{"formula": "Cu2GaLa2", "sg": "C2/m, monoclinic", "case": "Cu-site Au, 1 in 14", "xc": "r2SCAN meta-GGA", "length of lattice vector a [Å]": 7.052, "b [Å]": 9.185, "cell length c [Å]": 4.350, "mean dopant-site bond length (CN = 10) [Å]": 3.023, "volumetric strain based on volume per atom [%]": 1.101}